Calculated properties

Compound  Case  Method  Remark  Bulk-to-segregation-site energy difference for the solute, substitutional in bulk WSi2 as reference (negative = exothermic segregation) [eV]
substitutional Cl on W sites at the (114)[1-10] symmetric tilt grain boundary of C11b-WSi2  W-site substitution, d = 1.5 Å from the GB plane, GB area per solute 0.82 nm²  DFT-r2SCAN  not checked against measurements; the solute relaxes over 1 Å off that site  -1.86